| crystal | space group | case | theory | result |
|---|---|---|---|---|
| Zr₃Ru₂Ir | P4/mmm, #123 | - | optB88-vdW | electronic density of states near the Fermi level (within about 0.4 eV) 0.663 states/eV per atom |
| LaAuCuGaSn | P4/nmm, #129 | periodic 1/1 multilayer | DFT-PBEsol | electronic density of states near the Fermi level (within about 0.4 eV) 0.489 states/eV per atom |
| CaCu₂Sn₂ | C2/m, #12 | - | optPBE-vdW | electronic density of states near the Fermi level (within about 0.4 eV) 0.370 states/eV per atom |
| Pd₂Pt₂CoNi | P4mm, #99 | periodic 1/1 multilayer | DFT-HSE06 | electronic density of states near the Fermi level (within about 0.4 eV) 0.347 states/eV per atom; spin polarization ratio near the Fermi energy -28.71 %; maximum site-projected spin moment 2.420 μB |